Relaxed structures from a DFT study of atomic I adsorbed on Ru/Si-terminated CsCl-type RuSi(110) precovered with 2.1 tmm per nm²

They can include metastable forms and reference structures, such as a clean host or a free molecule. Learned potentials proposed many of the starting structures, and made any amorphous part.

A slab (C8H12IRu32Si32), relaxed in rev-vdW-DF2 with the first 32 atoms held:
85
Lattice="10.1525 0 0 -3.3842 9.5719 0 0 0 22.5" pbc="T T F"
Ru 0.846 1.196 6
Si 3.384 1.196 6
Ru 5.922 1.196 6
Si 8.46 1.196 6
Si 0 3.59 6
Ru 2.538 3.59 6
Si 5.076 3.59 6
Ru 7.614 3.59 6
Ru -0.846 5.982 6
Si 1.692 5.982 6
Ru 4.23 5.982 6
Si 6.768 5.982 6
Si -1.692 8.375 6
Ru 0.846 8.375 6
Si 3.384 8.375 6
Ru 5.922 8.375 6
Si 0 0 8.072
Ru 2.538 0 8.072
Si 5.076 0 8.072
Ru 7.614 0 8.072
Ru -0.846 2.393 8.072
Si 1.692 2.393 8.072
Ru 4.23 2.393 8.072
Si 6.768 2.393 8.072
Si -1.692 4.786 8.072
Ru 0.846 4.786 8.072
Si 3.384 4.786 8.072
Ru 5.922 4.786 8.072
Ru -2.538 7.179 8.072
Si 0 7.179 8.072
Ru 2.538 7.179 8.072
Si 5.076 7.179 8.072
Ru 0.826 1.186 10.074
Ru 5.96 1.177 10.086
Ru 2.507 3.618 10.086
Si 5.076 3.588 10.149
Ru 7.651 3.566 10.098
Ru -0.859 5.97 10.106
Ru 4.196 6.009 10.098
Ru 0.843 8.353 10.074
Ru 5.915 8.36 10.106
Si 3.389 1.203 10.207
Si 8.46 1.203 10.212
Si 0.027 3.583 10.234
Si 1.698 5.984 10.212
Si 6.759 5.969 10.193
Si -1.687 8.383 10.169
Si 3.369 8.399 10.234
Si -0.008 0.081 12.147
Ru 4.259 2.434 12.095
Ru 5.898 4.751 12.105
Si 0.079 7.199 12.148
Ru -0.813 2.428 12.22
Ru 0.808 4.826 12.226
Si 8.392 4.809 12.158
Si 5.121 7.122 12.158
Ru -2.5 7.234 12.175
Ru 2.56 7.221 12.22
Ru -0.864 9.546 12.153
Ru 4.281 9.55 12.226
Si 6.784 2.375 12.271
Si 3.362 4.795 12.27
Si 5.007 0.126 12.669
Si 1.833 2.369 12.668
C -0.745 2.678 14.447
C 2.774 7.369 14.448
C 0.607 4.79 14.488
C 4.314 9.348 14.488
C 5.219 0.103 14.6
C 1.742 2.562 14.599
C 0.505 3.377 14.557
C 3.015 8.78 14.558
H 8.524 3.253 14.748
H -0.288 5.368 14.74
H 3.61 6.727 14.748
I -1.82 8.195 14.697
H 5.157 8.696 14.74
H 7.776 0.789 14.879
H 9.44 1.671 14.867
H 1.537 5.201 14.878
H 1.813 7.064 14.868
H 5.435 1.106 14.987
H 2.616 3.1 14.986
H 1.613 1.588 15.089
H 0.96 9.229 15.09

A slab (C8H12IRu32Si32), relaxed in rev-vdW-DF2 with the first 32 atoms held:
85
Lattice="10.1525 0 0 -3.3842 9.5719 0 0 0 22.5" pbc="T T F"
Ru 0.846 1.196 6
Si 3.384 1.196 6
Ru 5.922 1.196 6
Si 8.46 1.196 6
Si 0 3.59 6
Ru 2.538 3.59 6
Si 5.076 3.59 6
Ru 7.614 3.59 6
Ru -0.846 5.982 6
Si 1.692 5.982 6
Ru 4.23 5.982 6
Si 6.768 5.982 6
Si -1.692 8.375 6
Ru 0.846 8.375 6
Si 3.384 8.375 6
Ru 5.922 8.375 6
Si 0 0 8.072
Ru 2.538 0 8.072
Si 5.076 0 8.072
Ru 7.614 0 8.072
Ru -0.846 2.393 8.072
Si 1.692 2.393 8.072
Ru 4.23 2.393 8.072
Si 6.768 2.393 8.072
Si -1.692 4.786 8.072
Ru 0.846 4.786 8.072
Si 3.384 4.786 8.072
Ru 5.922 4.786 8.072
Ru -2.538 7.179 8.072
Si 0 7.179 8.072
Ru 2.538 7.179 8.072
Si 5.076 7.179 8.072
Ru 0.866 1.206 10.074
Ru 5.885 1.214 10.085
Ru 2.545 3.605 10.106
Ru 7.617 3.611 10.074
Ru -0.834 5.993 10.106
Ru 4.264 5.955 10.099
Ru 5.952 8.346 10.085
Ru 0.809 8.398 10.099
Si 3.383 8.375 10.149
Si 3.384 1.189 10.212
Si 8.454 1.188 10.208
Si -0.006 3.58 10.169
Si 5.091 3.565 10.235
Si 1.7 5.994 10.193
Si 6.761 5.979 10.211
Si -1.72 8.381 10.235
Si 1.7 2.312 12.148
Si 8.382 4.765 12.148
Ru 2.56 7.21 12.106
Ru 4.198 9.526 12.095
Ru -0.831 2.414 12.153
Ru 4.182 2.414 12.225
Ru 0.805 4.728 12.176
Ru 5.901 4.744 12.221
Si 3.339 4.84 12.159
Ru -2.502 7.14 12.224
Si 0.066 7.154 12.159
Ru -0.879 9.538 12.22
Si 5.058 0.015 12.273
Si 5.096 7.167 12.272
Si 10.007 0.017 12.668
Si 6.835 2.261 12.671
C 4.153 2.618 14.488
C 5.698 4.594 14.453
C -2.298 7.179 14.485
C -0.95 9.294 14.453
C 6.63 2.286 14.602
C 5.453 3.184 14.561
C -2.197 8.593 14.559
C 6.716 9.404 14.6
H 3.311 3.27 14.742
I 0.129 3.77 14.699
H -1.402 6.603 14.74
H 4.865 5.238 14.756
H -0.064 8.723 14.753
H 2.399 0.73 14.87
H 4.074 1.605 14.879
H 6.661 4.895 14.871
H 6.926 6.767 14.877
H 6.413 1.283 14.989
H 5.843 8.864 14.987
H 0.073 0.805 15.088
H 7.507 2.728 15.09

A slab (C8H12IRu32Si32), relaxed in rev-vdW-DF2 with the first 32 atoms held:
85
Lattice="10.1525 0 0 -3.3842 9.5719 0 0 0 22.5" pbc="T T F"
Ru 0.846 1.196 6
Si 3.384 1.196 6
Ru 5.922 1.196 6
Si 8.46 1.196 6
Si 0 3.59 6
Ru 2.538 3.59 6
Si 5.076 3.59 6
Ru 7.614 3.59 6
Ru -0.846 5.982 6
Si 1.692 5.982 6
Ru 4.23 5.982 6
Si 6.768 5.982 6
Si -1.692 8.375 6
Ru 0.846 8.375 6
Si 3.384 8.375 6
Ru 5.922 8.375 6
Si 0 0 8.072
Ru 2.538 0 8.072
Si 5.076 0 8.072
Ru 7.614 0 8.072
Ru -0.846 2.393 8.072
Si 1.692 2.393 8.072
Ru 4.23 2.393 8.072
Si 6.768 2.393 8.072
Si -1.692 4.786 8.072
Ru 0.846 4.786 8.072
Si 3.384 4.786 8.072
Ru 5.922 4.786 8.072
Ru -2.538 7.179 8.072
Si 0 7.179 8.072
Ru 2.538 7.179 8.072
Si 5.076 7.179 8.072
Ru 0.847 1.201 10.114
Ru 5.946 1.168 10.09
Ru 2.504 3.602 10.09
Ru 7.649 3.576 10.09
Ru -0.847 5.978 10.113
Ru 4.207 6.011 10.09
Ru 0.85 8.378 10.113
Ru 5.919 8.373 10.113
Si 3.392 1.208 10.165
Si 8.441 1.21 10.219
Si 0 3.589 10.21
Si 5.076 3.589 10.151
Si 1.711 5.968 10.218
Si 6.761 5.972 10.165
Si -1.692 8.375 10.186
Si 3.384 8.375 10.21
Si 10.133 0.014 12.107
Ru 4.225 2.386 12.086
Ru 5.927 4.793 12.085
Si 0.019 7.165 12.106
Si 5.088 0.007 12.215
Ru -0.839 2.378 12.219
Si 1.695 2.406 12.216
Ru 0.836 4.8 12.218
Si 8.457 4.773 12.216
Ru -2.515 7.211 12.198
Ru 2.521 7.181 12.218
Si 5.065 7.171 12.217
Ru -0.868 9.54 12.197
Ru 4.247 9.567 12.219
Si 6.7 2.441 12.512
Si 3.452 4.739 12.513
C 7.719 0.183 14.467
C 7.883 1.604 14.532
C 9.165 2.236 14.469
C 6.675 2.455 14.493
C 3.473 4.722 14.494
C 0.983 4.944 14.466
C 2.266 5.575 14.532
C 2.433 6.995 14.469
I -1.692 8.378 14.658
H -0.141 1.622 14.796
H 0.962 3.923 14.85
H 0.138 5.56 14.797
H 1.57 7.587 14.794
H 5.198 9.166 14.796
H 5.773 1.977 14.893
H -0.968 3.259 14.851
H 6.82 3.464 14.897
H 3.324 3.712 14.895
H 4.375 5.196 14.898
H 3.389 7.356 14.851
H 3.38 9.394 14.852

A slab (C8H12Ru32Si32), relaxed in rev-vdW-DF2 with the first 32 atoms held:
84
Lattice="10.1525 0 0 -3.3842 9.5719 0 0 0 22.5" pbc="T T F"
Ru 0.846 1.196 6
Si 3.384 1.196 6
Ru 5.922 1.196 6
Si 8.46 1.196 6
Si 0 3.59 6
Ru 2.538 3.59 6
Si 5.076 3.59 6
Ru 7.614 3.59 6
Ru -0.846 5.982 6
Si 1.692 5.982 6
Ru 4.23 5.982 6
Si 6.768 5.982 6
Si -1.692 8.375 6
Ru 0.846 8.375 6
Si 3.384 8.375 6
Ru 5.922 8.375 6
Si 0 0 8.072
Ru 2.538 0 8.072
Si 5.076 0 8.072
Ru 7.614 0 8.072
Ru -0.846 2.393 8.072
Si 1.692 2.393 8.072
Ru 4.23 2.393 8.072
Si 6.768 2.393 8.072
Si -1.692 4.786 8.072
Ru 0.846 4.786 8.072
Si 3.384 4.786 8.072
Ru 5.922 4.786 8.072
Ru -2.538 7.179 8.072
Si 0 7.179 8.072
Ru 2.538 7.179 8.072
Si 5.076 7.179 8.072
Ru 0.811 1.206 10.081
Ru 5.956 1.185 10.082
Ru 2.516 3.617 10.082
Ru 7.644 3.573 10.099
Ru -0.822 5.958 10.099
Ru 4.205 6.005 10.099
Ru 0.866 8.346 10.081
Ru 5.891 8.39 10.099
Si 3.384 1.196 10.165
Si 8.46 1.196 10.213
Si 0.016 3.577 10.231
Si 5.079 3.593 10.162
Si 1.691 5.982 10.213
Si 6.768 5.982 10.174
Si -1.695 8.371 10.161
Si 3.367 8.386 10.231
Ru 4.244 2.412 12.081
Ru 5.922 4.786 12.117
Ru -2.538 7.179 12.117
Ru -0.861 9.553 12.081
Si -0.002 0.004 12.232
Ru -0.844 2.404 12.215
Si 6.771 2.389 12.232
Ru 0.834 4.78 12.215
Si 3.38 4.786 12.232
Si 8.419 4.814 12.199
Si 5.117 7.149 12.199
Si 0.004 7.179 12.232
Ru 2.547 7.186 12.215
Ru 4.23 9.558 12.215
Si 4.992 0.059 12.546
Si 1.777 2.334 12.546
C 5.009 0.049 14.52
C 1.761 2.347 14.52
C -0.727 2.568 14.467
C 0.555 3.199 14.543
C 0.721 4.618 14.469
C 2.664 7.35 14.467
C 2.831 8.768 14.544
C 4.112 9.399 14.469
H 8.575 3.183 14.779
H -0.143 5.214 14.779
H 3.527 6.753 14.779
H 4.963 8.784 14.78
H 7.521 0.847 14.855
H 5.16 1.056 14.927
H 1.61 1.34 14.926
H 9.402 1.549 14.855
H 2.66 2.826 14.926
H 1.674 4.982 14.854
H 1.711 6.987 14.856
H 0.726 9.143 14.926
